Calculated properties

crystal	space group	system	method	cell volume per atom [Å³ per atom]
SnTi2CN2	No. 156	-	MACE-MPA-0 (machine-learned potential)	11.0
ordered Ga0.2Al0.8P	No. 44	at 1 GPa	DFT (PBE)	20.7